{"compound": "InGaZnO4 (amorphous, quench rate = 270 K/ps)", "system": "O atom (bonded to 1 In, 1 Ga and 1 Zn at 1.83 to 2.04 Å), pristine, quenched model 3", "method": "r2SCAN with semicore states", "remark": "such values missed their lab check; a learned potential made the glass", "C_Q(¹⁷O) [MHz]": 6.00}
{"compound": "hydroxylated m-HfO2(-111) slab with 2.3 singly coordinated and 2.3 bridge-bonded OH groups per nm² of surface", "system": "surface Hf atom (bonded to 6 O, and to O of the adsorbate; 1.8 Å below the adsorbate-free surface's top heavy atom) beside intact adsorbed CF3COOH, at a coverage of 0.76/nm²", "method": "HSE06 ΔSCF on r2SCAN+rVV10 geometries", "remark": "its lab check passed, but had no case like this; at best metastable, as a reacted form is lower; a bond of the surface opens; less sure for a transition metal in a compound", "XPS chemical shift of Hf 4f7/2 from the substrate component [eV]": 0.23}
{"compound": "LaPd2Al2", "space_group": "#129", "system": "DFT-r2SCAN optimised crystal structure", "method": "PBEsol", "ρ₀λ product along a (constant mean free path approximation) [×10⁻¹⁶ Ω m²]": 9.78, "c-axis ρ₀λ figure of merit in the constant-mean-free-path approximation [×10⁻¹⁶ Ω m²]": 32.6, "ρλ product (constant mean free path, from the direction-averaged conductivity) [×10⁻¹⁶ Ω m²]": 12.8}
{"compound": "bond scission of adsorbed SiCl₂SiCl₃ that gives SiCl₃* and SiCl₂* on the Si-terminated (101̄2) surface of NbSi₂", "method": "rev-vdW-DF2", "remark": "the saddle has no imaginary mode on a rigid slab", "length of the breaking Si-Si bond at the TS [Å]": 2.71, "Bader charge on the adsorbate in the transition state (net) [e]": -0.61, "zero-point vibrational energy correction to the forward reaction barrier [eV]": -0.02}
{"compound": "4H-SiC", "space_group": "#186", "system": "hydrogen–oxygen complex (H_i–O_i), 4H polytype, charge -1, Cs symmetry, local vibrational mode: the 2nd highest of 4", "method": "r2SCAN", "remark": "the structure may be metastable in r2SCAN", "ω_harm [cm⁻¹]": 1451, "harmonic frequency with the defect's H replaced by D [cm⁻¹]": 1071}
{"compound": "Cu", "space_group": "Fm-3m", "system": "free-standing 0.54 nm thick (100) film, 3 atomic layers, 300 K, current along [011], by projection on atomic spheres", "method": "r2SCAN", "fraction of the ballistic conductance carried by layer 1 from the top [%]": 33.0, "fraction of the ballistic conductance carried by layer 2 from the top [%]": 33.9}
{"compound": "bare Mo(110) against ZrO2(-111) (monoclinic, hydroxylated, 4.5 bridging OH per nm²)", "system": "initial uptake of bis(cyclopentadienyl)dihydridomolybdenum with no inhibitor, precursor supplied at 10 Pa", "method": "transition-state theory on rev-vdW-DF2//r2SCAN+rVV10 (no better than guessing on published processes)", "remark": "this method missed its lab check on sticking probabilities; first steps on ideal surfaces, not a film's selectivity; this approach missed its lab check on selectivity; uptake on Mo(110) may be too high", "log10[uptake rate on Mo(110) / uptake rate on ZrO2] at 150 °C": 12.9, "log10[uptake rate on Mo(110) / uptake rate on ZrO2] at 250 °C": 11.4, "log10[uptake rate on Mo(110) / uptake rate on ZrO2] at 350 °C": 10.3}
{"compound": "Si-Ge bond oxidation in SiGe (modeled as a SiH(GeH3)F-GeH3 cluster) by peracetic acid (PAA) in aqueous solution", "system": "stepwise oxidation mechanism, 3 additional explicit waters, etchant concentration 1 mol/L", "method": "ωB97M-V/C-PCM//B3LYP-D4", "remark": "this method missed its lab check; ωB97M-V's barriers for Ge and SiGe are far above those from measured etch rates", "activation free energy at 25 °C (largest rise from the reactants or any earlier minimum) [kJ mol⁻¹]": 89.4, "lg(k/s⁻¹) per bond from Eyring theory at 25 °C and c(etchant) = 1 mol/L": -2.9}
{"compound": "amorphous TiO2 with 4.1 OH per nm²", "system": "reaction O-H* + MoCl5 → O-MoCl4* + HCl at a full inhibitor layer of butanethiol (bound by BuSH + OH* → C4H9S* + H2O; 2.7 per nm²), less one molecule per cell,, 1.46 nm² cell, gas at 10 Pa", "method": "transition-state theory on HSE06-D3(BJ)//r2SCAN+rVV10", "remark": "not checked against measurements; from a constrained structure, not a true saddle; one patch of a glass that a learned potential made; other bonds change too; the separated products may be too high; the true top may be higher; with estimated vibrations", "log10 of the site-normalised net rate (s⁻¹) at 250 °C, parallel reactions not considered": -1.4, "log10 of the site-normalised net rate (s⁻¹) at 400 °C, parallel reactions not considered": 1.3, "log10 of the site-normalised net rate (s⁻¹) at 550 °C, parallel reactions not considered": 0.9}
{"compound": "amorphous In-Ga oxide (In:Ga = 1:1)", "system": "O atom (bonded to 3 In at 2.08 to 2.18 Å), defect-free, quenched sample 1", "method": "LAK on r2SCAN geometries", "remark": "such values missed their lab check; a learned potential made the glass", "C_Q(¹⁷O) [MHz]": 4.10}
{"compound": "single V atom on bicrystalline freestanding monolayer h-BN, 21.8° tilt boundary, 5-7 ring structure with B-B bonds", "method": "HSE06+rVV10 on r2SCAN+rVV10 geometries", "remark": "not checked against measurements; assumes that the spin changes freely", "permeation barrier through the sheet from the upper side, relative to the adsorption site where the atom lands [eV]": 2.56, "penetration barrier from below, relative to the landing site [eV]": 2.45}
{"compound": "Au on Mo's site in free-standing monolayer 2H-MoTe2", "method": "HSE06", "remark": "such sites, shapes and spins missed their lab check", "Au–Te bond length to the nearest neighbor (q = +2) [Å]": 2.67, "q_Bader(Au), charge state +2 [e]": -0.43, "Au–Te bond length to the nearest neighbor (q = +1) [Å]": 2.66, "q_Bader(Au), charge state +1 [e]": -0.41, "Au–Te bond length to the nearest neighbor (q = 0) [Å]": 2.65, "q_Bader(Au), charge state 0 [e]": -0.41}
{"compound": "Cl–Sr pair (neutral atoms, isolated)", "system": "energies in the center-of-mass system, collision at zero impact parameter, lowest state found", "method": "scalar-relativistic r2SCAN", "remark": "not checked against measurements", "minimum internuclear distance at a collision energy of 1 eV [Å]": 1.863, "minimum internuclear distance at a collision energy of 3 eV [Å]": 1.790, "minimum internuclear distance at a collision energy of 10 eV [Å]": 1.622, "minimum internuclear distance at a collision energy of 30 eV [Å]": 1.378, "minimum internuclear distance at a collision energy of 100 eV [Å]": 1.062, "minimum internuclear distance at a collision energy of 300 eV [Å]": 0.793}
{"compound": "the aqueous cleavage of the Si-C bond of SiF3-CH3 (a cluster model of a low-k organosilicate) by F⁻ with NH4⁺", "system": "3 further explicit waters, etchant at 1 mol/L, its parts already together, associative path", "method": "B3LYP-D4/C-PCM", "remark": "this method missed its lab check", "rise in G at 25 °C evaluated between the same two points as the ωB97M-V barrier [kJ mol⁻¹]": 144.5}
{"compound": "amorphous In-Ga-Zn oxide (In:Ga:Zn = 3:1:2)", "system": "O atom (bonded to 2 In and 2 Zn; 3.67 Å from the defect) at an O vacancy (charge 0; the missing O was bonded to 2 In and 2 Zn; nearest metals Zn at 1.7 Å, In at 2.0 Å, Zn at 2.3 Å, In at 2.5 Å and In at 3.2 Å)", "method": "LAK on r2SCAN geometries", "remark": "such values missed their lab check; a learned potential made the glass; it may ionize in a larger cell", "C_Q(¹⁷O) [MHz]": 2.84}
{"compound": "otherwise clean Ge(001)-2×1, with one As atom as the first atom's partner in its dimer", "system": "reaction H* + H* → H2(g) (recombinative desorption) at neighbouring atoms of two dimers in one row (Ge-H and Ge-H), 2.56 nm² cell", "method": "RPBE//r2SCAN+rVV10", "remark": "r2SCAN+rVV10 missed its lab check on barriers", "activation energy barrier (Ea) [eV]": 1.38, "reverse reaction barrier relative to the adsorbed product state [eV]": 0.59}